First-principles data

At the optB88-vdW//r²SCAN+rVV10 level, the reaction Ru(EtCp)* + H2 → RuH(EtCp)* + H* (with that H on an atom that held the fragment) on amorphous HfO2 (6.7 OH per nm²) after chemisorption of (ethylcyclopentadienyl)(dimethylpentadienyl)ruthenium as O-Ru(EtCp)* at O-H* sites with release of Hdmpd (surface cell area 1.19 nm²) (remark: not checked against measurements; an approximate top, which may be no true saddle; one patch of a glass that a learned potential made; the reference surface relaxed to a lower form) shows a ΔETS (vs. separated reactants) of 0.47 eV.
According to r²SCAN+rVV10, the reaction [C5H8N]* + Ru(EtCp)2 → EtCp* + [C5H8N]Ru(EtCp)* (Ru(EtCp)2 = bis(ethylcyclopentadienyl)ruthenium) at a full inhibitor layer of pentanenitrile (bound by BuCN → C5H8N* + ½ H2; 2.8 per nm²), less one molecule per cell, on bare TiN(100) (1.78 nm² cell) (remark: not checked against measurements; from a constrained structure, not a true saddle; its electronic state is in doubt; the constraint may raise the top) has a ΔETS (vs. separated reactants) of 1.66 eV and a reaction barrier from the adsorbed state of 3.07 eV.